DFT results

rev-vdW-DF2 run on La2O3(0001) (hexagonal, hydroxylated, 10.0 OH/nm²), band of the bend of OH bonded to three La (mixed with the bend of OH bonded to two La; the 5th highest in wavenumber of 6 such; 6 modes per cell), in-plane cell area of 1.2 nm² (remark: not checked against measurements; one of several forms of this termination) finished: surface-normal component of the infrared intensity per cell = 17 km/mol
rev-vdW-DF2 run on hydroxylated α-Al2O3(0001) slab bearing 15.3 bridging OH per square nanometer of surface, band of the antisymmetric Mo-F stretch of F bonded to Mo (mixed with the skeletal bend at Al bonded to six O; one mode per cell) at the reacting site after the step O-H* + O-MoF5* → (O)2MoF4* + HF (earlier: MoF6 binds at O-H and loses F as HF), in-plane cell area of 1.4 nm² (remark: not checked against measurements; the product may have lower forms; less sure, as it couples to atoms that were held) finished: surface-normal component of the infrared intensity per cell = 0.1 km/mol
DFT-PBEsol run on α-cristobalite SiO2(101) with 4.9 NH2 per nm², band of the twist of NH2 bonded to Hf and Si (mixed with the wag of NH2 bonded to Hf and Si; the lower in wavenumber of 2 such; one mode per cell) at the reacting site after the step N-H* + HfCl4 → N-HfCl3* + HCl, 1.6 nm² cell (remark: not checked against measurements; one of several forms of this termination; the product may have lower forms) finished: surface-normal component of the infrared intensity per cell = 46 km/mol
rev-vdW-DF2 run on hydroxylated monoclinic HfO2(-111), with 2.3 terminal OH and 2.3 bridging OH per nm², band of the rock of CH3 bonded to Si (the highest in wavenumber of 3 such; 3 modes per cell) at the reacting site after the step O-H* + SiMe3Cl → O-SiMe3* + HCl, 1.3 nm² cell (remark: not checked against measurements; the product may have lower forms) finished: surface-normal component of the infrared intensity per cell = 11 km/mol
DFT-PBEsol run on (2×1) Si(001) with H termination everywhere else, band of the antisymmetric deformation of SiH3 bonded to Ge (2 modes per cell) at the reacting site after the step SiH3Cl(g) → SiH3* + Cl* (at neighbouring atoms of two dimers in one row (bare Ge and bare Ge)), in-plane cell area of 2.4 nm² (remark: not checked against measurements; the product may have lower forms) finished: surface-normal component of the infrared intensity per cell = 1.9 km/mol
rev-vdW-DF2 run on dimerized 2×1 (100) surface of Si0.5Ge0.5 with one hydrogen atom chemisorbed on each dimer atom, band of the antisymmetric Mo-O stretch of O bonded to Mo (one mode per cell) at the reacting site after the step Si-H* + MoO2Cl2 → Si-MoO2Cl* + HCl, in-plane cell area of 1.2 nm² (remark: not checked against measurements; one random arrangement of the alloy; the product may have lower forms) finished: surface-normal component of the infrared intensity per cell = 10 km/mol
rev-vdW-DF2 run on InP(100)-(2×2), ending in P dimers with one H each, band of the bend of PH bonded to two In and P (the lower in wavenumber of 2 such; 4 modes per cell), in-plane cell area of 1.4 nm² (remark: not checked against measurements) finished: surface-normal component of the infrared intensity per cell = 0.1 km/mol
DFT-PBEsol run on AlN(10-10) fully covered with Al–NH2 and N–H groups (one adsorbate per top-layer Al or N), band of the Al-N stretch of NH2 bonded to Al (mixed with the motion of the slab's own bonds; the lower in wavenumber of 2 such; 2 modes per cell) at the reacting site before the step N-H* + MoO2Cl2 → N-MoO2Cl* + HCl, in-plane cell area of 0.9 nm² (remark: not checked against measurements; rough, from few k-points) finished: IR intensity per cell summed over both in-plane directions = 2.4 km/mol
DFT-PBEsol run on β-Si3N4(0001) with 6.0 NH2/nm² and 6.0 NH/nm², band of the rock of CH3 bonded to O (mixed with the bend of NH bonded to two Si; 7 modes per cell) at the reacting site after the step N-H* + Hf(OMe)4 → N-Hf(OMe)3* + MeOH, in-plane cell area of 1.5 nm² (remark: not checked against measurements; the product may have lower forms; rough, from few k-points) finished: IR intensity per cell summed over both in-plane directions = 480 km/mol
r2SCAN+rVV10 run on otherwise H-covered Ge(110), band of the Ge-H stretch of GeH bonded to three Ge (one mode per cell) at the reacting site after the step GeH3* → GeH* + H2(g) (at two bonded surface atoms (Ge-GeH3 and Ge-H)), 1.4 nm² cell (remark: not checked against measurements; this method's intensities are noisy on Si and Ge, and weak ones by twofold or more; the product may have lower forms) finished: surface-normal component of the infrared intensity per cell = 6.0 km/mol
DFT-PBEsol run on clean Si0.25Ge0.75(001)-2×1, band of the Si-Ge stretch of GeH3 bonded to Si (mixed with the motion of the slab's own bonds; one mode per cell) at the reacting site after the step GeH4(g) → GeH3* + H* (at the two atoms of one dimer (bare Si and bare Si)), in-plane cell area of 2.5 nm² (remark: not checked against measurements; the product may have lower forms; rough, from few k-points) finished: IR intensity per cell summed over both in-plane directions = 0.1 km/mol
DFT-PBEsol run on (-111) facet of monoclinic ZrO2 hydroxylated to 4.5 bridging OH sites per nm², band of the antisymmetric deformation of CH3 bonded to Si (6 modes per cell) at the reacting site after the step O-H* + SiMe3(NMe2) → O-SiMe3* + HNMe2, in-plane cell area of 1.3 nm² (remark: not checked against measurements; the product may have lower forms; rough, from few k-points) finished: IR intensity per cell summed over both in-plane directions = 4.1 km/mol
DFT-PBEsol run on hydroxylated β-Ga2O3(010), with 5.8 terminal OH and 5.8 bridging OH per nm², band of the bend of OH bonded to two Ga (the highest in wavenumber of 6 such; 2 modes per cell), 1.4 nm² cell (remark: not checked against measurements) finished: surface-normal component of the infrared intensity per cell = 5.1 km/mol
DFT-PBEsol run on GaN(10-10) fully covered with Ga–NH2 and N–H groups (one adsorbate per top-layer Ga or N), band of the Ga-N stretch of NH2 bonded to Ga (mixed with the antisymmetric Ga-N stretch of NH bonded to three Ga; skeletal bend at NH bonded to three Ga; 6 modes per cell), in-plane cell area of 1.0 nm² (remark: not checked against measurements; rough, from few k-points) finished: IR intensity per cell summed over both in-plane directions = 960 km/mol
rev-vdW-DF2 run on diamond(111) with each topmost C atom bonded to one H atom, band of the antisymmetric C-H stretch of CH3 bonded to Si (6 modes per cell) at the reacting site after the step C-H* + SiMe3(NMe2) → C-SiMe3* + HNMe2, in-plane cell area of 0.9 nm² (remark: not checked against measurements; the product may have lower forms) finished: surface-normal component of the infrared intensity per cell = 30 km/mol